{"compound": "otherwise Br-covered Si(001)-2×1", "system": "reaction GeH4(g) → GeH3* + H* (dissociative adsorption) at the two atoms of one dimer (bare Si and bare Si), 2.36 nm² cell", "method": "r²SCAN+rVV10", "Ge-Si internuclear distance across the new bond in the optimized product structure [Å]": 2.40, "H-Si internuclear distance across the new bond in the optimized product structure [Å]": 1.49}